trigonal Ge<sub>3</sub>Si (space group P3m1, trigonal), substitutional Mn impurity at the Si site (site 2 of 2), 1 in every 8 substituted; PET-OMat-S (machine-learned potential); substitutional energy: 1.7 eV
rhombohedral InScGa<sub>2</sub>O<sub>6</sub> (space group R3, rhombohedral), substitutional Al impurity at the Sc site, 1 in every 4 substituted; r²SCAN+rVV10; substitutional energy: 1.7 eV
IrCuAl2 (space group P63mc), Au substituting for Ir, 1 in 8; DFT-PBE (remark: doubtful: it includes the strain energy of another functional's geometry); substitutional energy: 0.5 eV
monoclinic BaCaSi<sub>4</sub> (space group P2/m, monoclinic), substitutional Y impurity at the Ba site, 1 in every 4 substituted; PET-OMat-S (machine-learned potential); substitutional energy: 0.0 eV
trigonal InGaN<sub>2</sub> (space group P3m1, trigonal), substitutional P impurity at the N site (site 3 of 6), 1 in every 18 substituted; DFT (LDA) (remark: doubtful: it includes the strain energy of another functional's geometry); substitutional energy: 1.7 eV
cubic Nb<sub>3</sub>Sn, substitutional Al impurity at the Sn site, 1 in every 8 substituted; DFT (r2SCAN); substitutional energy: 0.0 eV
monoclinic ScB<sub>3</sub>O<sub>6</sub> (space group C2, monoclinic), substitutional Mg impurity at the Sc site, 1 in every 4 substituted; SevenNet-0 (machine-learned potential); substitutional energy: 3.3 eV
C15 Laves phase BaPd2 (space group Fd-3m), Ag substituting for Pd, 1 in 16; vdW-DF-cx (remark: doubtful: it includes the strain energy of another functional's geometry); substitutional energy: 0.8 eV
tetragonal Ta<sub>2</sub>Si (space group I4/mcm, tetragonal), substitutional As impurity at the Si site, 1 in every 8 substituted; PET-OMat-S (machine-learned potential); substitutional energy: 1.0 eV
Sc2PCl3 (space group P4/mmm), Pb substituting for Sc, 1 in 8; SevenNet-0 (machine-learned potential); substitutional energy: 4.2 eV
trigonal SnSSe (space group P3m1, trigonal), substitutional Bi impurity at the Sn site (next to 6 S), 1 in every 8 substituted; r²SCAN+rVV10; substitutional energy: 1.3 eV
trigonal GeSi<sub>5</sub>C<sub>5</sub>Sn (space group P3m1, trigonal), substitutional Al impurity at the Si site (site 1 of 5), 1 in every 20 substituted; vdW-DF-C09 (remark: doubtful: it includes the strain energy of another functional's geometry); substitutional energy: -0.4 eV